{"compound": "a-InGaZnO4 at a low density of 5.24 g/cm³", "system": "defect-free", "method": "r2SCAN with semicore states", "remark": "such values missed their lab check; a learned potential made the glass", "mean size of the quadrupole coupling C_Q of ⁶⁷Zn (highest of 8 quenched samples) [MHz]": 30.5, "scatter (1σ) of the mean size of the quadrupole coupling C_Q of ⁶⁷Zn (over 8 quenched samples) [MHz]": 2.3, "mean size of the quadrupole coupling C_Q of ⁷¹Ga (mean over 8 quenched samples) [MHz]": 17.3, "mean size of the quadrupole coupling C_Q of ⁷¹Ga (lowest of 8 quenched samples) [MHz]": 15.1, "mean size of the quadrupole coupling C_Q of ⁷¹Ga (highest of 8 quenched samples) [MHz]": 19.1, "scatter (1σ) of the mean size of the quadrupole coupling C_Q of ⁷¹Ga (over 8 quenched samples) [MHz]": 1.2}